## Wulff shape of antipolar orthorhombic (Pbca) Hf0.5Zr0.5O2, long axis a, with water at a chemical potential of -1.5 eV from a free molecule's energy at 0 K, built from the faces (001), (010), (011), (100), (201), (210), (211)
r²SCAN+rVV10 results
remark: not checked against measurements
area percentage of (210) facets: 10 %